When a (001)-oriented surface of tetragonal zirconium nitride (Zr₂N) [P4₂/mnm, #136] (6.6 Å thick film) is calculated with rev-vdW-DF2, the density of states within about 0.2 eV of the Fermi level is 0.965 states/eV per atom. We ran MACE-MPA-0 (machine-learned potential) on the (100) surface of ScIn3Te4 [I-42m] (12.4 Å film) and found that its surface energy is 0.09 J/m². When Ga substituting for Pd in Pd [Fm-3m] (1 in 27) is calculated with PBE, the substitution energy is -2.11 eV. We ran RPBE on fluorite-type lanthanum dihydride(311) surface (10.1 Å thick film) (remark: doubtful: it includes the strain energy of another functional's geometry) and found that its surface energy is 1.09 J/m².